{"formula": "3C-SiC:OV⁰ (back atom: C) at ε = (−1, +1, +0.5)%", "xc": "ΔSCF r2SCAN with Berry-phase dipoles", "z component of the Stark dipole [D]": -0.410}
{"formula": "VV⁰ in 3C-SiC with cap Sn+Sn+Sn at (+2, +2, +2)% strain", "xc": "ΔSCF r2SCAN with Berry-phase dipoles", "z component of the Stark dipole [D]": -4.35}
{"formula": "NV⁻ colour centre in diamond with strain components (−0.5%, −0.5%, 0%)", "xc": "ΔSCF r2SCAN with Berry-phase dipoles", "z component of the Stark dipole [D]": 2.26}